Calculations on adsorbed atomic N on the (100) surface of Cu in Fm-3m (unreconstructed, with the step along [011], on the vicinal (9 -1 1) surface with terraces 11.4 Å wide, one N per 7.6 Å of step, with N at the step, bonded to 2 Cu of the step's edge and 2 Cu of the terrace) with GGA-PBEsol yield a z − z(unrelaxed step edge) of 0.49 Å, a Δx from the unrelaxed step edge (+x towards the lower terrace) of -1.27 Å and a closest N-Cu contact of 1.88 Å.

Calculations on the solute Au on the (0001) surface of ruthenium in P6₃/mmc (unreconstructed, with the A step (close-packed, with a square microfacet), on the vicinal (01-19) surface with terraces 10.5 Å wide on average, between A and B steps in turn, one Au per 8.1 Å of step, with Au in place of a step-edge Ru atom) with GGA-PBEsol yield a z − z(unrelaxed step edge) of 0.13 Å, a Δx from the unrelaxed step edge (+x towards the lower terrace) of -0.01 Å and a closest Au-Ru contact of 2.75 Å.